{"formula": "Sr-doped antipolar orthorhombic Pbca HfO2 with 3.12% Sr on the cation sites and 1.56% charge-compensating O vacancies on the O sites", "case": "0% biaxial strain relative to the polar phase's (001) plane, lowest-energy orientation for this phase, one Hf31SrO63 SQS cell", "xc": "LDA", "remark": "not checked against measurements", "shortest axis of the pseudocubic unit cell [Å]": 4.982, "length of the middle pseudocubic axis [Å]": 5.016, "longest pseudocubic lattice parameter [Å]": 5.193}
{"formula": "clean TiN(100) vs. a-SiO2 with 4.1 OH/nm²", "case": "initial uptake of RuO4 after the inhibitor isopropanol (100 Pa; a layer with a one-molecule gap in each cell wherever it stays), precursor pressure of 10 Pa", "xc": "transition-state theory on rev-vdW-DF2//r2SCAN+rVV10 (no better than guessing on published processes)", "remark": "this method missed its lab check on sticking probabilities; first steps on ideal surfaces, not a film's selectivity; one patch of a glass that a learned potential made; the limits are for a further step that takes 1 s or no time; the slab has a lower form; this approach missed its lab check on selectivity; uptake on SiO2 is rough; uptake on TiN(100) is rough", "lower bound on log₁₀(r_TiN(100)/r_SiO2) at 150 °C": 12.2, "lower bound on log₁₀(r_TiN(100)/r_SiO2) at 250 °C": 10.7, "lower bound on log₁₀(r_TiN(100)/r_SiO2) at 350 °C": 9.6, "upper estimate of the log10 relative uptake rate, TiN (100) versus SiO2, at 150 °C": 24.7, "upper estimate of the log10 relative uptake rate, TiN (100) versus SiO2, at 250 °C": 23.1, "upper estimate of the log10 relative uptake rate, TiN (100) versus SiO2, at 350 °C": 21.9}
{"formula": "HfF4(100)", "case": "top Hf atom (originally bonded to 6 F) carrying 3 CF3COO (the surface has 3 F fewer), 1.52 nm² cell", "xc": "r2SCAN+rVV10", "Hf Bader charge [e]": 2.93, "sum of the Bader charges of the ligands [e]": -2.07, "distance the Hf atom is displaced outwards [Å]": 0.01, "shortest bond length between the Hf atom and the surface [Å]": 2.06, "number of bonds anchoring the hafnium atom to the surface that remain": 5}
{"formula": "COOH* dissociation to CO2* + H* on Si-terminated PtSi(011) (cell axes ordered b < a < c)", "xc": "harmonic transition-state theory on RPBE//rev-vdW-DF2", "log₁₀ of the forward rate constant kf (s⁻¹) at 200 °C": 2.0, "log₁₀ of the forward rate constant kf (s⁻¹) at 300 °C": 3.6, "log₁₀ of the forward rate constant kf (s⁻¹) at 400 °C": 4.8, "log₁₀(k_−1/s⁻¹), reverse step, per site with θ = 1 for each reacting adsorbate, T = 300 °C": -0.8}
{"formula": "P + Ca system (two neutral atoms in free space)", "case": "spin-polarized (unrestricted), lowest state found", "xc": "scalar-relativistic r2SCAN", "S² expectation value at an internuclear distance of 1.6 Å": 0.76, "S² expectation value at an internuclear distance of 1.8 Å": 0.76, "S² expectation value at an internuclear distance of 2 Å": 0.76, "S² expectation value at an internuclear distance of 2.2 Å": 0.85}
{"formula": "InN", "sg": "P63mc", "case": "inversion domain boundary of the type IDB* on (11-20), with a periodicity of 30 Å", "xc": "HSE06 on r2SCAN geometries", "remark": "not checked against measurements; a shift away from the gap comes only from the repetition", "calculated band gap reduction [eV]": -0.016, "valence band maximum relative to that of the perfect crystal [eV]": 0.003, "CBM shift relative to the perfect crystal [eV]": 0.019}
{"formula": "low-density amorphous InGaZnO4 (5.24 g/cm³)", "case": "Ga atom (with a share of the trapped electrons; neighbours O at 1.87, 1.90 and 1.92 Å; nearest metal Zn at 2.51 Å; 1.81 Å from the defect) at an O vacancy (charge 0; the missing O was bonded to 1 In, 1 Ga and 1 Zn; nearest metals Zn at 1.6 Å, Ga at 1.8 Å, In at 2.5 Å, Zn at 2.6 Å and In at 3.1 Å)", "xc": "HSE06 on r2SCAN geometries", "remark": "such values missed their lab check; a learned potential made the glass", "NQCC C_Q for Ga-71 [MHz]": -14.3, "electric field gradient asymmetry parameter": 0.59}
{"formula": "quartz (SiO2)", "sg": "P3221", "case": "H_i–O_i pair, charge 0, spin 1/2, about C1 symmetry, nucleus: Si with 5 O at 1.63 to 1.95 Å, 1.95 Å from the atom with the most spin", "xc": "HSE06", "net unpaired spin inside the atomic Voronoi polyhedron [electrons]": -0.010, "atomic s spin population ρs (PAW sphere) [electrons]": -0.003, "p-orbital spin population in the atom's PAW sphere [electrons]": -0.005, "integrated d spin density inside the atomic PAW sphere [electrons]": -0.002}
{"formula": "the gas-phase ion-pair formation e⁻ + Pt(MeCp) → Pt⁻ + MeCp⁺ + e⁻", "xc": "ωB97M-V//ωB97X-D3(BJ)", "remark": "not checked against measurements; a ground state's spin is unsure", "Eth (thermochemical, 0 K) [eV]": 8.60}
{"formula": "gaseous SiH2Me2", "case": "name: dimethylsilane", "xc": "CCSD(T)//ωB97X-D3(BJ)", "remark": "not checked against measurements", "vertical ionisation energy (VIE) [eV]": 11.23, "IP_ad [eV]": 10.06}
{"formula": "borophosphosilicate glass with three B and two P to 14 Si (modelled as Si28B6P4O75)", "case": "reaction P=O + NH3 → P(NH2)-OH of one molecule with one P=O bond, at one 1.45 Å bond picked as typical, with the attacked P bonded to O at 1.45, O at 1.56, O at 1.57 and O at 1.58 Å, and the double bond's O to 1 P, in the product", "xc": "r2SCAN+rVV10", "remark": "the glass is a bond-switching model", "distance from the attacked P to the double bond's O [Å]": 1.58, "distance of the molecule's nitrogen atom from the attacked phosphorus atom [Å]": 1.75, "N(molecule)–H(transferred) distance [Å]": 2.21, "distance from the double bond's O to the transferred H [Å]": 0.98}
{"formula": "B-doped SiGe (F-43m, 8.7×10²⁰ cm⁻³, 3.7% of Ge sites substituted)", "case": "ordered alloy host at its undoped r2SCAN lattice constants, with a periodic neutral impurity array", "xc": "r²SCAN", "remark": "the same calculation in HSE06 missed its lab check", "SOC correction to m*_opt for the undoped host with rigid bands filled to the same hole density [%]": 8}